We ran harmonic transition-state theory on rev-vdW-DF2 on Ir(acac)(CO)₂(ads) → Ir(CH₃C(O)CC(CH₃)O)(CO)₂(ads) + H(ads) on Ir(111) at a preadsorbed Al coverage of 11.2 nm⁻² (1.61 nm² cell, acac: acetylacetonate) (remark: this method missed its lab check on clean surfaces' barriers; the surface itself rearranges; a bond is so stretched that an adsorbate may be little more than its pieces; the layer rearranges into a higher form than its reference, and a lower one may exist; it may split as it lands; the barrier may be far too high, as the path may not begin at the reactant's lowest pose; the search may have missed a lower arrangement of the layer; the barrier may be too low, as DFT didn't follow the whole path; may be too fast, as any rise to the separated fragments isn't counted) and found that its log10 of the forward rate constant in s⁻¹ (200 °C) is 0.7, its log10 of the forward rate constant in s⁻¹ (300 °C) is 2.8 and its log10 of the forward rate constant in s⁻¹ (400 °C) is 4.2.